Simulation summary

scalar-relativistic r2SCAN run on an isolated pair of neutral Ti and Se atoms, lowest electronic state found, head-on collision, by centre-of-mass energy (remark: not checked against measurements) finished: distance of closest approach at 300 eV = 0.782 angstrom, distance of closest approach at 1000 eV = 0.540 angstrom, distance of closest approach at 3000 eV = 0.3772 angstrom
scalar-relativistic CCSD(T) run on isolated neutral B–Ge atom pair, energies in the center-of-mass system, collision at zero impact parameter, lowest state found (remark: not checked against measurements) finished: distance of closest approach at 1 eV = 1.478 angstrom, distance of closest approach at 3 eV = 1.393 angstrom, distance of closest approach at 10 eV = 1.223 angstrom, distance of closest approach at 30 eV = 0.995 angstrom, distance of closest approach at 100 eV = 0.727 angstrom, distance of closest approach at 300 eV = 0.527 angstrom
scalar-relativistic PBE0 run on isolated neutral Pd–Pb atom pair, energies in the center-of-mass system, collision at zero impact parameter, lowest state found (remark: not checked against measurements) finished: distance of closest approach at 300 eV = 1.013 angstrom, distance of closest approach at 1000 eV = 0.759 angstrom, distance of closest approach at 3000 eV = 0.557 angstrom
scalar-relativistic r2SCAN run on isolated neutral K–Ru atom pair, energies in the center-of-mass system, collision at zero impact parameter, lowest state found (remark: not checked against measurements) finished: distance of closest approach at 1 eV = 1.957 angstrom, distance of closest approach at 3 eV = 1.752 angstrom, distance of closest approach at 10 eV = 1.532 angstrom, distance of closest approach at 30 eV = 1.301 angstrom, distance of closest approach at 100 eV = 1.027 angstrom, distance of closest approach at 300 eV = 0.803 angstrom
scalar-relativistic LDA run on isolated neutral H–Ta atom pair, energies in the center-of-mass system, collision at zero impact parameter, lowest state found (remark: not checked against measurements) finished: distance of closest approach at 300 eV = 0.3665 angstrom, distance of closest approach at 1000 eV = 0.2217 angstrom, distance of closest approach at 3000 eV = 0.128 angstrom
scalar-relativistic Hartree-Fock run on isolated neutral H–Ne atom pair, energies in the center-of-mass system, collision at zero impact parameter, lowest state found (remark: not checked against measurements) finished: distance of closest approach at 1000 eV = 0.0887 angstrom
scalar-relativistic LDA run on isolated neutral Xe–Ba atom pair, energies in the center-of-mass system, collision at zero impact parameter, lowest state found (remark: not checked against measurements) finished: distance of closest approach at 1000 eV = 0.752 angstrom, distance of closest approach at 3000 eV = 0.538 angstrom
scalar-relativistic ωB97M-V run on isolated neutral Mg–Au atom pair, energies in the center-of-mass system, collision at zero impact parameter, lowest state found (remark: not checked against measurements) finished: distance of closest approach at 1000 eV = 0.557 angstrom, distance of closest approach at 3000 eV = 0.3851 angstrom
scalar-relativistic r2SCAN run on isolated neutral H–In atom pair, energies in the center-of-mass system, collision at zero impact parameter, lowest state found (remark: not checked against measurements) finished: distance of closest approach at 1 eV = 1.237 angstrom, distance of closest approach at 3 eV = 1.149 angstrom, distance of closest approach at 10 eV = 0.971 angstrom, distance of closest approach at 30 eV = 0.753 angstrom, distance of closest approach at 100 eV = 0.521 angstrom, distance of closest approach at 300 eV = 0.3525 angstrom
scalar-relativistic MP2 run on isolated neutral Rb–Sb atom pair, energies in the center-of-mass system, collision at zero impact parameter, lowest state found (remark: not checked against measurements) finished: distance of closest approach at 1000 eV = 0.692 angstrom, distance of closest approach at 3000 eV = 0.4853 angstrom
scalar-relativistic ωB97M-V run on an isolated pair of neutral He and La atoms, lowest electronic state found, head-on collision, by centre-of-mass energy (remark: not checked against measurements) finished: distance of closest approach at 1 eV = 1.906 angstrom, distance of closest approach at 3 eV = 1.625 angstrom, distance of closest approach at 10 eV = 1.302 angstrom, distance of closest approach at 30 eV = 0.993 angstrom, distance of closest approach at 100 eV = 0.707 angstrom, distance of closest approach at 300 eV = 0.4856 angstrom
scalar-relativistic ωB97M-V run on isolated neutral B–Cr atom pair, energies in the center-of-mass system, collision at zero impact parameter, lowest state found (remark: not checked against measurements) finished: distance of closest approach at 1000 eV = 0.310 angstrom, distance of closest approach at 3000 eV = 0.1877 angstrom
scalar-relativistic r2SCAN run on isolated neutral O–In atom pair, energies in the center-of-mass system, collision at zero impact parameter, lowest state found (remark: not checked against measurements) finished: distance of closest approach at 1000 eV = 0.4635 angstrom, distance of closest approach at 3000 eV = 0.2993 angstrom
scalar-relativistic MP2 run on isolated neutral Ru–Ru diatomic system, energies in the center-of-mass system, collision at zero impact parameter, lowest state found (remark: not checked against measurements) finished: distance of closest approach at 100 eV = 1.113 angstrom, distance of closest approach at 300 eV = 0.906 angstrom, distance of closest approach at 1000 eV = 0.686 angstrom
scalar-relativistic LDA run on an isolated pair of neutral F atoms, lowest electronic state found, head-on collision, by centre-of-mass energy (remark: not checked against measurements) finished: distance of closest approach at 1 eV = 1.057 angstrom, distance of closest approach at 3 eV = 1.012 angstrom, distance of closest approach at 10 eV = 0.914 angstrom, distance of closest approach at 30 eV = 0.781 angstrom, distance of closest approach at 100 eV = 0.609 angstrom, distance of closest approach at 300 eV = 0.4461 angstrom
scalar-relativistic LDA run on isolated neutral Na–Fe atom pair, energies in the center-of-mass system, collision at zero impact parameter, lowest state found (remark: not checked against measurements) finished: distance of closest approach at 1 eV = 1.758 angstrom, distance of closest approach at 3 eV = 1.588 angstrom, distance of closest approach at 10 eV = 1.339 angstrom, distance of closest approach at 30 eV = 1.102 angstrom, distance of closest approach at 100 eV = 0.846 angstrom, distance of closest approach at 300 eV = 0.611 angstrom
scalar-relativistic r2SCAN run on an isolated pair of neutral Cd and Hg atoms, lowest electronic state found, head-on collision, by centre-of-mass energy (remark: not checked against measurements) finished: distance of closest approach at 1 eV = 2.362 angstrom, distance of closest approach at 3 eV = 2.121 angstrom, distance of closest approach at 10 eV = 1.838 angstrom, distance of closest approach at 30 eV = 1.575 angstrom, distance of closest approach at 100 eV = 1.281 angstrom, distance of closest approach at 300 eV = 1.017 angstrom
scalar-relativistic PBE0 run on an isolated pair of neutral Ga and In atoms, lowest electronic state found, head-on collision, by centre-of-mass energy (remark: not checked against measurements) finished: distance of closest approach at 1 eV = 2.001 angstrom, distance of closest approach at 3 eV = 1.862 angstrom, distance of closest approach at 10 eV = 1.631 angstrom, distance of closest approach at 30 eV = 1.384 angstrom, distance of closest approach at 100 eV = 1.116 angstrom, distance of closest approach at 300 eV = 0.882 angstrom
scalar-relativistic ωB97M-V run on isolated neutral Zr–In atom pair, energies in the center-of-mass system, collision at zero impact parameter, lowest state found (remark: not checked against measurements) finished: distance of closest approach at 1000 eV = 0.695 angstrom, distance of closest approach at 3000 eV = 0.4907 angstrom
scalar-relativistic PBE0 run on an isolated pair of neutral He and Ni atoms, lowest electronic state found, head-on collision, by centre-of-mass energy (remark: not checked against measurements) finished: distance of closest approach at 1 eV = 1.432 angstrom, distance of closest approach at 3 eV = 1.174 angstrom, distance of closest approach at 10 eV = 0.946 angstrom, distance of closest approach at 30 eV = 0.745 angstrom, distance of closest approach at 100 eV = 0.527 angstrom, distance of closest approach at 300 eV = 0.3613 angstrom
scalar-relativistic LDA run on an isolated pair of neutral Ti and Mo atoms, lowest electronic state found, head-on collision, by centre-of-mass energy (remark: not checked against measurements) finished: distance of closest approach at 1 eV = 1.474 angstrom, distance of closest approach at 3 eV = 1.435 angstrom, distance of closest approach at 10 eV = 1.343 angstrom, distance of closest approach at 30 eV = 1.201 angstrom, distance of closest approach at 100 eV = 0.994 angstrom, distance of closest approach at 300 eV = 0.796 angstrom
scalar-relativistic r2SCAN run on isolated neutral Ga–Ge atom pair, energies in the center-of-mass system, collision at zero impact parameter, lowest state found (remark: not checked against measurements) finished: distance of closest approach at 1000 eV = 0.575 angstrom, distance of closest approach at 3000 eV = 0.4003 angstrom
scalar-relativistic LDA run on an isolated pair of neutral Ti and Pd atoms, lowest electronic state found, head-on collision, by centre-of-mass energy (remark: not checked against measurements) finished: distance of closest approach at 1 eV = 1.590 angstrom, distance of closest approach at 3 eV = 1.535 angstrom, distance of closest approach at 10 eV = 1.414 angstrom, distance of closest approach at 30 eV = 1.246 angstrom, distance of closest approach at 100 eV = 1.017 angstrom, distance of closest approach at 300 eV = 0.803 angstrom
scalar-relativistic PBE0 run on isolated neutral Kr–Hg atom pair, energies in the center-of-mass system, collision at zero impact parameter, lowest state found (remark: not checked against measurements) finished: distance of closest approach at 1000 eV = 0.713 angstrom, distance of closest approach at 3000 eV = 0.519 angstrom
scalar-relativistic r2SCAN run on isolated neutral Li–Cl atom pair, energies in the center-of-mass system, collision at zero impact parameter, lowest state found (remark: not checked against measurements) finished: distance of closest approach at 1 eV = 1.349 angstrom, distance of closest approach at 3 eV = 1.285 angstrom, distance of closest approach at 10 eV = 1.134 angstrom, distance of closest approach at 30 eV = 0.894 angstrom, distance of closest approach at 100 eV = 0.595 angstrom, distance of closest approach at 300 eV = 0.4034 angstrom
scalar-relativistic PBE0 run on an isolated pair of neutral Ar and Nb atoms, lowest electronic state found, head-on collision, by centre-of-mass energy (remark: not checked against measurements) finished: distance of closest approach at 1 eV = 2.166 angstrom, distance of closest approach at 3 eV = 1.939 angstrom, distance of closest approach at 10 eV = 1.658 angstrom, distance of closest approach at 30 eV = 1.370 angstrom, distance of closest approach at 100 eV = 1.060 angstrom, distance of closest approach at 300 eV = 0.807 angstrom
scalar-relativistic MP2 run on an isolated pair of neutral Cs and Hg atoms, lowest electronic state found, head-on collision, by centre-of-mass energy (remark: not checked against measurements) finished: distance of closest approach at 1 eV = 2.792 angstrom, distance of closest approach at 3 eV = 2.399 angstrom, distance of closest approach at 10 eV = 1.974 angstrom, distance of closest approach at 30 eV = 1.638 angstrom, distance of closest approach at 100 eV = 1.314 angstrom, distance of closest approach at 300 eV = 1.051 angstrom
scalar-relativistic MP2 run on an isolated pair of neutral S and Ar atoms, lowest electronic state found, head-on collision, by centre-of-mass energy (remark: not checked against measurements) finished: distance of closest approach at 1 eV = 2.340 angstrom, distance of closest approach at 3 eV = 1.772 angstrom, distance of closest approach at 10 eV = 1.466 angstrom, distance of closest approach at 30 eV = 1.221 angstrom, distance of closest approach at 100 eV = 0.956 angstrom, distance of closest approach at 300 eV = 0.685 angstrom
scalar-relativistic MP2 run on isolated neutral Ca–Ir atom pair, energies in the center-of-mass system, collision at zero impact parameter, lowest state found (remark: not checked against measurements; lacks spin-orbit coupling, which matters here; far from CCSD(T), as second order isn't enough) finished: distance of closest approach at 1 eV = 1.689 angstrom, distance of closest approach at 3 eV = 1.619 angstrom, distance of closest approach at 10 eV = 1.481 angstrom
scalar-relativistic CCSD(T) run on isolated neutral H–Xe atom pair, energies in the center-of-mass system, collision at zero impact parameter, lowest state found (remark: not checked against measurements) finished: distance of closest approach at 1000 eV = 0.2114 angstrom, distance of closest approach at 3000 eV = 0.1126 angstrom
scalar-relativistic CCSD(T) run on isolated neutral V–Ta atom pair, energies in the center-of-mass system, collision at zero impact parameter, lowest state found (remark: not checked against measurements; lacks spin-orbit coupling, which matters here) finished: distance of closest approach at 30 eV = 1.253 angstrom
scalar-relativistic CCSD(T) run on isolated neutral Sn–Bi atom pair, energies in the center-of-mass system, collision at zero impact parameter, lowest state found (remark: not checked against measurements) finished: distance of closest approach at 300 eV = 1.046 angstrom